Calculated properties

formula, system, theory, remark, quadrupole coupling C_Q of ¹¹⁵In [MHz]
a-InGaZnO4 (cooling rate 270 K/ps), "In atom (bonded to 5 O at 2.06 to 2.35 Å), defect-free, quenched sample 4", r2SCAN with semicore states, "such values missed their lab check, which had only other elements; a learned potential made the glass", 271